{"compound": "InGa3PAs3", "space_group": "R3m", "system": "+3% [1-100] uniaxial strain", "method": "DFT-r2SCAN", "lowest optical phonon at the zone centre (negative if imaginary) [cm⁻¹]": 43.62}
{"compound": "Ba2SrGa2AsP3", "space_group": "Cm", "method": "DFT-r2SCAN", "volume [Å³/atom]": 27}
{"compound": "Bi2OTe2", "space_group": "C2/m", "method": "DFT (LDA)", "remark": "doubtful: it includes the strain energy of another functional's geometry", "formation energy [eV/atom]": -0.6}
{"compound": "TaNi2Cu", "space_group": "P4/mmm", "method": "DFT (LDA)", "remark": "doubtful: it includes the strain energy of another functional's geometry", "formation energy [eV/atom]": -0.1}
{"compound": "TiV2C2", "space_group": "Immm", "method": "DFT-PBEsol", "formation energy [eV/atom]": -0.7}
{"compound": "Na2ZnPbSeS3", "space_group": "Cm", "method": "DFT-HSE06", "calculated smallest direct gap [eV]": 1.278}
{"compound": "ZrTiNbPd", "space_group": "Cmm2", "method": "optPBE-vdW", "volume [Å³/atom]": 18}
{"compound": "InSn3C3N", "space_group": "Pm", "method": "B1WC", "calculated smallest direct gap [eV]": 1.417}